## KCaF3 (Pm-3m)
HSE06@PBE results
computed minimum vertical band gap: 8.446 eV
measured: KCaF3 (Pnma): band gap = 10.86 eV

## CuGa4 (Im-3m)
PET-OMat-S (machine-learned potential) results
average volume per atom: 18.9 Å^3/atom

## ordered Sc0.5Ga0.5N (P4/mmm), +1.6% uniaxial deformation along [110]
PET-MAD-S 1.6+D3(BJ) (machine-learned potential) results
average volume per atom: 10.5 Å^3/atom

## Pb2CoReO6 (I4/m)
PBE results
average volume per atom: 12.8 Å^3/atom

## HgCdCl2Br2 (P21/m), -1.6% uniaxial deformation along [010]
PBE+D3(BJ) results
remark: doubtful
hole effective mass m_h* harmonically averaged over directions: 1.298 m₀

## Lu2Ge2O5 (P-3m1)
rev-vdW-DF2 results
mass density: 7.428 g/cm^3
average nearest-neighbor distance: 2.271 Å
a-axis length: 3.404 Å
unit-cell edge length c: 12.82 Å
Lu-site bond length averaged over the 3 nearest neighbours: 2.110 Å

## ordered AlAs0.5Sb0.5 (R3m), +0.75% isotropic strain within the (0001) plane
PBE results
average volume per atom: 27.1 Å^3/atom

## LiK5S6 (Amm2)
SevenNet-0+D3(BJ) (machine-learned potential) results
remark: doubtful: it relaxed to a cell whose proportions differ from the given one's by over 8%
average volume per atom: 26.9 Å^3/atom